Compound	Symmetry	Functional	Remark	Energy relative to the composition-weighted average of CsPbBr3 and KPbBr3 in their Amm2 forms [meV per atom]
CsKPb2Br6	Amm2	PBEsol	doubtful: the cell and its end members may not have kept one structure	2.724